crystal  system  functional  remark  thermochemical threshold energy at 0 K [eV]
gas-phase dissociative electron attachment e⁻ + AlMe2(hmds) → AlMe2 + hmds⁻  hmds: bis(trimethylsilyl)amido  B2GP-PLYP-D3(BJ)//ωB97X-D3(BJ)  not checked against measurements  2.32
gas-phase ion-pair formation e⁻ + GaMe3(thf) → GaMe2(thf)⁺ + CH3⁻ + e⁻  thf: tetrahydrofuran  ωB97M-V//ωB97X-D3(BJ)  not checked against measurements  7.93
gas-phase dissociative electron attachment e⁻ + SnMe3(OMe) → SnMe2(OMe) + CH3⁻  -  CCSD(T)//ωB97X-D3(BJ)  not checked against measurements  2.92
gas-phase dissociative ionization e⁻ + TePhCl → TePh⁺ + Cl + 2 e⁻  -  CCSD(T)//ωB97X-D3(BJ)  not checked against measurements  10.53
the gas-phase ion-pair formation e⁻ + Sc(iPr)Cl2 → Sc(iPr)Cl⁺ + Cl⁻ + e⁻  -  B2GP-PLYP-D3(BJ)//ωB97X-D3(BJ)  not checked against measurements  7.69
the gas-phase dissociative ionization e⁻ + MnCp(CO)(NCMe) → MnCp(CO) + MeCN⁺ + 2 e⁻  NCMe: acetonitrile  r²SCAN-D4//ωB97X-D3(BJ)  not checked against measurements; a ground state's spin is unsure  12.69
dissociative electron ionisation of isolated Cr(CO)4(NH3) (products: Cr(CO)3(NH3), CO⁺, 2 e⁻)  -  r²SCAN-D4//ωB97X-D3(BJ)  not checked against measurements  15.59
gas-phase ion-pair formation e⁻ + FeCp(SiH3)(CO) → Fe(SiH3)(CO)⁺ (rearranged) + Cp⁻ + e⁻  -  ωB97M-V//ωB97X-D3(BJ)  not checked against measurements; a ground state's spin is unsure; spin-contaminated  8.92
gas-phase dissociative ionization e⁻ + MnCp(CO)(CNMe) → Mn(CO)(CNMe)⁺ + Cp + 2 e⁻  CNMe: methyl isocyanide  ωB97M-V//ωB97X-D3(BJ)  not checked against measurements; a ground state's spin is unsure  8.77
gas-phase dissociative ionization e⁻ + B(iPr)3 → B(iPr)2⁺ + iPr + 2 e⁻  -  B2GP-PLYP-D3(BJ)//ωB97X-D3(BJ)  not checked against measurements  9.66
gas-phase dissociative electron attachment e⁻ + Nb(tBu)Cl4 → Nb(tBu)Cl3 + Cl⁻  -  B2GP-PLYP-D3(BJ)//ωB97X-D3(BJ)  not checked against measurements  -0.47
dissociative electron ionisation of isolated Cr(CO)5(PF3) (products: Cr(CO)4(PF3), CO⁺, 2 e⁻)  -  r²SCAN-D4//ωB97X-D3(BJ)  not checked against measurements  15.84
gas-phase ion-pair formation e⁻ + CoCp(CO)(py) → Co(CO)(py)⁺ + Cp⁻ + e⁻  py: pyridine  r²SCAN-D4//ωB97X-D3(BJ)  not checked against measurements; the double hybrid and the other functionals disagree; a ground state's spin is unsure  6.89
the gas-phase dissociative ionization e⁻ + Cu(acac)(PMe3) → Cu(acac) + PMe3⁺ + 2 e⁻  acac: acetylacetonato  ωB97M-V//ωB97X-D3(BJ)  not checked against measurements  9.53
gas-phase ion-pair formation e⁻ + SeCl(OtBu) → Se(OtBu)⁺ + Cl⁻ + e⁻  -  CCSD(T)//ωB97X-D3(BJ)  not checked against measurements  7.33
the gas-phase dissociative ionization e⁻ + BH2(NMe2) → BH2 + NMe2⁺ (rearranged) + 2 e⁻  -  PBE0-D3(BJ)//ωB97X-D3(BJ)  not checked against measurements  11.40
reaction B(NCO)3(g) + e⁻ → B(NCO)2⁺(g) + NCO(g) + 2e⁻  -  CCSD(T)//ωB97X-D3(BJ)  not checked against measurements  12.33
the gas-phase dissociative ionization e⁻ + Ti(NCO)(NMe2)3 → Ti(NCO)(NMe2)2⁺ + NMe2 + 2 e⁻  -  B2GP-PLYP-D3(BJ)//ωB97X-D3(BJ)  not checked against measurements  9.80
gas-phase dissociative electron attachment e⁻ + GeMe3(NMe2) → GeMe2(NMe2)⁻ + CH3  -  CCSD(T)//ωB97X-D3(BJ)  not checked against measurements  2.00
gas-phase dissociative electron attachment e⁻ + SeMePh → SePh + CH3⁻  -  PBE0-D3(BJ)//ωB97X-D3(BJ)  not checked against measurements  2.54
the gas-phase dissociative electron attachment e⁻ + MgCp2(NH3) → MgCp(NH3)⁻ (as loosely held pieces) + Cp  -  r²SCAN-D4//ωB97X-D3(BJ)  not checked against measurements  2.69
gas-phase dissociative electron attachment e⁻ + SeH(NHtBu) → SeH + NHtBu⁻  -  r²SCAN-D4//ωB97X-D3(BJ)  not checked against measurements  1.43
gas-phase dissociative ionization e⁻ + ScCl3(NHMe2) → ScCl3 + HNMe2⁺ + 2 e⁻  -  CCSD(T)//ωB97X-D3(BJ)  not checked against measurements  10.25
gas-phase dissociative ionization e⁻ + InBr3(SMe2) → InBr2(SMe2)⁺ + Br + 2 e⁻  -  CCSD(T)//ωB97X-D3(BJ)  not checked against measurements  10.09
gas-phase dissociative ionization e⁻ + BH(iPr)2 → BH(iPr)⁺ (rearranged) + iPr + 2 e⁻  -  ωB97M-V//ωB97X-D3(BJ)  not checked against measurements  10.66